Computed values

## Ru(C2H5)Cp adsorbed on Ru(10-15)
r²SCAN+rVV10//rev-vdW-DF2 results
remark: the same calculation in rev-vdW-DF2 missed its lab check
E_f [reference phases: Ru(s), CH4(g), H2(g)]: 4.96 eV